Simulation summary

| Compound | Space group | System | Functional | Work function [eV] |
|---|---|---|---|---|
| InCu3O2 | R-3m, No. 166 | (0001) surface plane, thickness t = 9.7 Å | GGA-PBEsol | 4.71 |
| TaNbN2 | P-6m2 | (11-20) surface, 5.9 Å film | GGA-PBEsol | 3.99 |